Computed values

beta-LaSc3(BO3)4 | r2SCAN shifted to the HSE06 gap | onset of direct absorption at 1 per μm 6.67 eV | calculated onset above band gap 0.30 eV | onset of direct absorption at 10 per μm 7.05 eV | direct absorption at 589 nm 0.00 per μm | efficiency of an ideal solar cell 0.5 μm thick by direct absorption 0.0 %
Mg6Ag5Au (Cmmm) | r2SCAN | resistivity times mean free path along worst axis 10.8 ×10⁻¹⁶ Ω m²
rhombohedral Ba8SrSb6 (barium strontium antimonide) (R-3) | r2SCAN+rVV10 | distance to the next valence band 0.38 eV
Sr4MgV3O12 (I4/mmm) | r2SCAN+U | distance to the next valence band of its spin 0.83 eV
orthorhombic Mg7Bi3N2 (magnesium bismuth nitride) (Cmmm) | r2SCAN+rVV10 | nearest neighbours (Mg–N) 2.14 Å | nearest neighbours (Mg–Bi) 3.06 Å
orthorhombic Cs2RbSrBr5 (cesium rubidium strontium bromide) (Immm) | HSE06 | calculated least direct gap 4.82 eV | calculated band gap with spin-orbit coupling 4.75 eV
rhombohedral Cu3ZnCr8Se16 (copper zinc chromium selenide) (R3m) | r2SCAN | states at the Fermi level per eV per atom of its element (Cu 3d) 0.42 | states at the Fermi level per eV per atom of its element (Zn 3d) 0.014 | states at the Fermi level per eV per atom of its element (Cr 3d) 0.24 | states at the Fermi level per eV per atom of its element (Se 4p) 0.42
orthorhombic intermetallic Mg3InAl (Pnma) | r2SCAN | formation energy -0.05 eV per atom
orthorhombic CsPaTeO6 (Imma) | HSE06 | calculated band gap 4.00 eV
rhombohedral SrPb2NpO6 (strontium lead neptunium oxide) (R3) | r2SCAN | electron density of states mass 18 m_e | effective density of conduction states at 300 K 1.9e+21 per cm³ | distance to the next conduction band of its spin 0.00 eV | distance to the conduction bottom of the other spin 0.10 eV | hole density of states mass 18 m_e | effective density of valence states at 300 K 1.9e+21 per cm³
NaBaPaO4 (Imma) | r2SCAN with spin–orbit coupling | valence spin splitting 0.00 meV | valence spin splitting coefficient α 0.00 eV Å | conduction spin splitting 0.00 meV | conduction spin splitting coefficient α 0.00 eV Å
monoclinic LaMnInS3 (lanthanum manganese indium sulfide) (P2_1/m) | r2SCAN+rVV10 shifted to the HSE06 gap | calculated onset above band gap 0.22 eV | onset of direct absorption at 10 per μm 2.85 eV | direct absorption at 589 nm 0.00 per μm | efficiency of an ideal solar cell 0.5 μm thick by direct absorption 9.8 %